{"formula": "Ga2Al2Te5Se", "sg": "P1", "xc": "sX-LDA", "computed band gap [eV]": 1.2}
{"formula": "NbV2Ga2(001) surface", "sg": "C2/m", "case": "14.5 Å slab", "xc": "PBEsol+DMFT", "computed band gap [eV]": 0.0}